{"compound": "cubic TaMoNiAl", "space_group": "F-43m, No. 216", "system": "(110) surface, 4.3 Å slab", "method": "DFT (PBEsol)", "theoretical energy band gap [eV]": 0.0}